Crystal & System & Functional & Remark & Segregation energy from a substitutional site in bulk Al (negative if bound) (most stable site) [eV] \\
\hline
Cu at the Σ9 (221)[1-10] symmetric tilt grain boundary in fcc Al & one solute atom per 0.96 nm² & RPBE & the same calculation in r2SCAN missed its lab check & -0.28 \\